PBEsol on HSE06 geometries run on quartz (silicon dioxide) (P3221), mercury-on-silicon substitution, charge +1, spin 3/2, about C1 symmetry, nucleus: Si with 4 O at 1.59 to 1.69 Å, 3.96 Å from the atom with the most spin (remark: a lower, rearranged state exists; the ground state is unsure) finished: N↑ − N↓ in the atom's Voronoi cell = -0.006 electrons
r2SCAN+rVV10 run on hydroxylated monoclinic HfO2(001) surface (7.6 bridging OH/nm²), C atom (bonded to H and 2 C; one of 3 alike) of intact adsorbed pyridine, adsorption density 0.95 nm⁻² finished: internuclear distance of the carbon-hydrogen bond = 1.08 Å, shortest C–C bond length = 1.38 Å, d_max(C–C) = 1.39 Å, height h above the top non-H atom of the adsorbate-free slab = 3.1 Å